Formula; Symmetry; Functional; Calculated E_gap [eV]
hexagonal TiCr4B10; No. 187; DFT-HSE06; 0.00
orthorhombic Si2O3I2; No. 37; DFT-HSE06; 4.94
monoclinic LaAu3C3; No. 10; DFT-r2SCAN; 0.00
orthorhombic Sn2SiO6; No. 18; DFT-r2SCAN; 2.75
Co3O2F4; P21; DFT-HSE06; 2.21
rhombohedral CaZn2O3; No. 166; DFT-r2SCAN; 2.59
Sc2BeC2; I4/mmm; DFT-HSE06; 0.00
monoclinic SrCaTiGeO6; No. 7; DFT-HSE06; 4.63